{"formula": "Ni3GeSi", "sg": "P-6m2", "case": "(11-20) surface, 7.6 Å film", "xc": "r2SCAN+rVV10", "surface energy per unit area [J m⁻²]": 1.95}
{"formula": "Mg4PtCu", "sg": "I422", "case": "(100) surface, 6.4 Å film", "xc": "DFT-r2SCAN", "surface energy per unit area [J m⁻²]": 1.20}
{"formula": "Tl₂RuCl₂Br₄", "sg": "C2/m, monoclinic", "case": "(1 1 0) facet, t_film = 22.6 Å", "xc": "SevenNet-l3i5 (machine-learned potential)", "surface energy per unit area [J m⁻²]": 0.03}
{"formula": "Au₃InAl", "sg": "P2₁/m, monoclinic", "case": "(0 1 0) facet, t_film = 8.5 Å", "xc": "DFT (LDA)", "remark": "doubtful: it includes the strain energy of another functional's geometry", "surface energy per unit area [J m⁻²]": 1.20}
{"formula": "CsAuSe3", "sg": "C2/c", "case": "(010) surface, 13.1 Å film", "xc": "r2SCAN+rVV10", "surface energy per unit area [J m⁻²]": 0.28}
{"formula": "ScPd2In2", "sg": "P-3m1", "case": "(0001) surface, 16.4 Å film", "xc": "DFT-HSE06", "remark": "doubtful: it includes the strain energy of another functional's geometry", "surface energy per unit area [J m⁻²]": 1.08}
{"formula": "TaPd₃", "sg": "P2₁/m, monoclinic", "case": "(0 0 1) facet, t_film = 9.0 Å", "xc": "r2SCAN+SOC", "remark": "doubtful: it includes the strain energy of another functional's geometry", "surface energy per unit area [J m⁻²]": 1.98}
{"formula": "α-NiS", "sg": "P63/mmc", "case": "(10-10) surface, 5.9 Å film", "xc": "DFT-r2SCAN", "surface energy per unit area [J m⁻²]": 0.44}
{"formula": "NiVO₄", "sg": "C2/m, monoclinic", "case": "(0 0 1) facet, t_film = 12.0 Å", "xc": "DFT-PBEsol", "surface energy per unit area [J m⁻²]": 0.48}
{"formula": "Ta₃Ru₂Al", "sg": "P4/mmm, tetragonal", "case": "(1 1 0) facet, t_film = 8.4 Å", "xc": "DFT-HSE06", "remark": "doubtful: it includes the strain energy of another functional's geometry", "surface energy per unit area [J m⁻²]": 2.31}
{"formula": "LiSnS₂", "sg": "R-3m, rhombohedral", "case": "(10-10) facet, t_film = 6.5 Å", "xc": "r2SCAN+D3(BJ)-ATM", "surface energy per unit area [J m⁻²]": 0.46}
{"formula": "HfWN", "sg": "P3m1", "case": "(11-20) surface, 7.8 Å film", "xc": "DFT-r2SCAN", "surface energy per unit area [J m⁻²]": 2.46}
{"formula": "CdZn2S2Te", "sg": "P3m1", "case": "(11-20) surface, 6.1 Å film", "xc": "WC", "remark": "doubtful: it includes the strain energy of another functional's geometry", "surface energy per unit area [J m⁻²]": 0.44}
{"formula": "BeZn₂S₃", "sg": "Imm2, orthorhombic", "case": "(0 1 0) facet, t_film = 5.5 Å", "xc": "DFT (LDA)", "remark": "doubtful: it includes the strain energy of another functional's geometry", "surface energy per unit area [J m⁻²]": 0.73}
{"formula": "potassium metatantalate", "sg": "R-3, rhombohedral", "case": "(11-20) facet, t_film = 10.9 Å", "xc": "r2SCAN+SOC", "surface energy per unit area [J m⁻²]": 0.60}
{"formula": "GaAl₂P₂Sb", "sg": "Cm, monoclinic", "case": "(0 1 0) facet, t_film = 4.0 Å", "xc": "optB86b-vdW", "remark": "doubtful: it includes the strain energy of another functional's geometry", "surface energy per unit area [J m⁻²]": 0.71}
{"formula": "La₂ScGe₂", "sg": "P4/mbm, tetragonal", "case": "(1 0 0) facet, t_film = 11.2 Å", "xc": "DFT-r2SCAN", "surface energy per unit area [J m⁻²]": 1.27}
{"formula": "Ba₄Mg₅La", "sg": "P4/mmm, tetragonal", "case": "(1 1 0) facet, t_film = 8.9 Å", "xc": "SevenNet-0 (machine-learned potential)", "surface energy per unit area [J m⁻²]": 0.22}
{"formula": "SrCuZn2Ga", "sg": "Imm2", "case": "(010) surface, 8.5 Å film", "xc": "DFT-PBEsol", "surface energy per unit area [J m⁻²]": 0.98}
{"formula": "Sc₆N₅", "sg": "C2/m, monoclinic", "case": "(1 1 0) facet, t_film = 9.1 Å", "xc": "DFT-PBEsol", "surface energy per unit area [J m⁻²]": 2.20}
{"formula": "NiIn₆Bi₂", "sg": "P-62m, hexagonal", "case": "(10-10) facet, t_film = 20.6 Å", "xc": "DFT-r2SCAN", "remark": "doubtful: the cells may differ in a second way, such as a distortion that only some of them made, so their differences needn't come from the stated change", "surface energy per unit area [J m⁻²]": 0.31}
{"formula": "Zr₄SnPN₂", "sg": "P-6m2, hexagonal", "case": "(11-20) facet, t_film = 6.7 Å", "xc": "DFT-r2SCAN", "surface energy per unit area [J m⁻²]": 1.74}
{"formula": "RhPtCu₂", "sg": "R3m, rhombohedral", "case": "(11-20) facet, t_film = 4.0 Å", "xc": "PET-OMAD-S (machine-learned potential)", "surface energy per unit area [J m⁻²]": 2.24}
{"formula": "Co₄Ni", "sg": "Immm, orthorhombic", "case": "(0 0 1) facet, t_film = 18.3 Å", "xc": "SevenNet-0 (machine-learned potential)", "surface energy per unit area [J m⁻²]": 2.18}
{"formula": "Hf2ZnSi", "sg": "P21/m", "case": "(010) surface, 9.2 Å film", "xc": "BEEF-vdW", "remark": "doubtful: it includes the strain energy of another functional's geometry", "surface energy per unit area [J m⁻²]": 2.10}
{"formula": "LiSr₂RuO₆", "sg": "I4/m, tetragonal", "case": "(1 0 0) facet, t_film = 5.4 Å", "xc": "DFT-HSE06", "remark": "doubtful: it includes the strain energy of another functional's geometry", "surface energy per unit area [J m⁻²]": 0.48}
{"formula": "HfTiAuCu", "sg": "P4mm, tetragonal", "case": "(1 1 0) facet, t_film = 9.3 Å", "xc": "r2SCAN+SOC", "remark": "doubtful: it includes the strain energy of another functional's geometry", "surface energy per unit area [J m⁻²]": 1.79}
{"formula": "CaCuBi", "sg": "Pnma, orthorhombic", "case": "(0 1 0) facet, t_film = 9.2 Å", "xc": "SevenNet-0 (machine-learned potential)", "surface energy per unit area [J m⁻²]": 0.55}
{"formula": "Zr₂CuSi₄", "sg": "Cmcm, orthorhombic", "case": "(0 0 1) facet, t_film = 7.3 Å", "xc": "PET-OMat-S (machine-learned potential)", "surface energy per unit area [J m⁻²]": 1.67}
{"formula": "Cd₃S₂Se", "sg": "P6₃mc, hexagonal", "case": "(10-10) facet, t_film = 3.6 Å", "xc": "CHGNet 0.3.0 (machine-learned potential)", "surface energy per unit area [J m⁻²]": 0.15}
{"formula": "Ba₄N₂HBr", "sg": "R-3m, rhombohedral", "case": "(11-20) facet, t_film = 4.0 Å", "xc": "HISS", "remark": "doubtful: it includes the strain energy of another functional's geometry", "surface energy per unit area [J m⁻²]": 0.26}
{"formula": "Rh₅Zn", "sg": "P4/mmm, tetragonal", "case": "(1 0 1) facet, t_film = 10.5 Å", "xc": "DFT (LDA)", "remark": "doubtful: it includes the strain energy of another functional's geometry", "surface energy per unit area [J m⁻²]": 2.78}